Computed values

* amorphous N52Si48 at 2.834 g/cm³: r2SCAN+rVV10 (remark: a learned potential made the glass) Young's modulus 233 GPa, mean bond length 1.819 Å, formation energy -0.909 eV/atom, pressure -5.5 GPa